compound; case; theory; remark; net Al GPC at 400 °C [atoms/nm²]; net Ru GPC at 400 °C [atoms/nm²]
thermal ALD of RuAl on Al/Ru-terminated RuAl(110) from [RuCl2(CO)3]2, then Al(C2H5)3; doses: 10 Pa for 2 s then 100 Pa for 10 s, with 5 s purges; a mean-field microkinetic model on r2SCAN+rVV10//rev-vdW-DF2 (worse than guessing on published processes); "this model missed its lab check; growth from the precursor alone may be false; the model has no sink for the precursor's carbon, so any that stays limits growth; the slab's lower magnetic state isn't used; unlimited, CVD-like growth from an endless supply of gas, off the film's composition, with solid C favoured; the amount may depend on the film's assumed reach; the co-reactant alone keeps depositing its own metal; the outcome rests on a by-product's vapour pressure, which is very unsure"; 160; 48